Calculated properties

LaPrNi8Ru2 (space group C222)
functional: DFT (r2SCAN)
shear modulus: 57 GPa
Young's modulus: 151 GPa